[HSE06 ΔSCF on r2SCAN+rVV10 geometries] hydroxylated (-111) surface of monoclinic HfO2 with 2.3 terminal and 2.3 bridging OH groups per nm², C atom (bonded to 2 H, and to O and Hf of the surface) of intact adsorbed CH2, θ = 0.76 nm⁻² (remark: its lab check passed, but had no case like this; at best metastable, as a reacted form is lower; a bond of the surface opens): BE(C 1s) relative to E_vac of the surface prior to adsorption (single-line experimental calibration) = 289.34 eV
[PBEsol ΔSCF on r2SCAN+rVV10 geometries] α-cristobalite SiO2(101) with 2.4 OSiMe3 and 2.4 OH per nm², C atom (in a molecule with no bond to the surface; bonded to 3 C) of intact adsorbed benzaldehyde, coverage 0.61 per nm² (remark: its lab check passed, but had no case like this; one of several forms of this termination; at best metastable, as a reacted form is lower): BE(C 1s) relative to E_vac of the surface prior to adsorption (single-line experimental calibration) = 290.29 eV
[HSE06 ΔSCF on r2SCAN+rVV10 geometries] adsorbate-free β-Si3N4(0001), C atom (bonded to 3 H and N; C-N 1.47 Å; one of 9 alike) of intact adsorbed Ta(NMe2)5, θ = 0.67 nm⁻² (remark: its lab check passed, but had no case like this; the surface is metastable, as it has a lower form; at best metastable, as a reacted form is lower): BE(C 1s) relative to E_vac of the surface prior to adsorption (single-line experimental calibration) = 291.60 eV
[HSE06 ΔSCF on r2SCAN+rVV10 geometries] clean Si(100)-p(2×2) with buckled dimers, C atom (in C12H29N3Ta; bonded to 2 H, N and C; one of 4 alike) of reacted Ta(NtBu)(NEt2)3 (split into C12H29N3Ta (on Si) and C4H10N (on Si)), θ = 0.42 nm⁻² (remark: its lab check passed, but had no case like this; other products may be lower): BE(C 1s) relative to E_vac of the surface prior to adsorption (single-line experimental calibration) = 291.45 eV
[RPBE ΔSCF on r2SCAN+rVV10 geometries] Mo(110) surface with a 1/2 ML (2×1) oxygen overlayer in threefold sites, C atom (in C9H24HfN3; bonded to 2 H, N and C; one of 3 alike) of reacted Hf(NEtMe)4 (split into C9H24HfN3 (on Mo and O) and C3H8N (on Mo)), θ = 0.55 nm⁻² (remark: its lab check passed, but had no case like this; other products may be lower; the hole is probably overscreened in this small cell; a charge-transfer final state, so the main line may lie higher): C 1s BE (vs. E_F, one-point calibration to experiment) = 285.98 eV
[r2SCAN ΔSCF on r2SCAN+rVV10 geometries] clean W(110), C atom (bonded to 3 H and Pt, and to W of the surface) of intact adsorbed Pt(MeCp)Me3, θ = 0.88 nm⁻² (remark: its lab check passed, but had no case like this; partly dissociated, with a bond stretched by over 18%; at best metastable, as a reacted form is lower): C 1s BE (vs. E_F, one-point calibration to experiment) = 283.58 eV